Compound  Space group  Case  Functional  Result
cubic scandium dodecaboride  -  (001) facet, thickness t = 7.4 Å  r2SCAN+rVV10  density of states within about 0.2 eV of the Fermi level 0.219 states/eV per atom
Ag  -  (10-10) film, about 7 Å thick  DFT (PBE)  work function 4.37 eV
orthorhombic Mo₂WTaSe₈  Pmm2  neutral vacant Se site (site 1 of 4), simulation box of 24 atoms  DFT-LDA  density of states within about 0.4 eV of the Fermi level 0.372 states/eV per atom
orthorhombic Hf₄CN  Cmmm  -  r2SCAN meta-GGA  density of states within about 0.4 eV of the Fermi level 0.425 states/eV per atom